Simulation summary

According to PBEsol, the S_N defect in rock-salt ZrN (1 out of 16) has a near-Fermi-level density of states (DOS, window half-width ≈ 0.4 eV) of 0.323 states/eV per atom.
According to SCAN, the Hf_Ti defect in C54 TiGe₂ in Fddd, no. 70 (12.5% Hf-doped) has a near-Fermi-level density of states (DOS, window half-width ≈ 0.4 eV) of 0.364 states/eV per atom.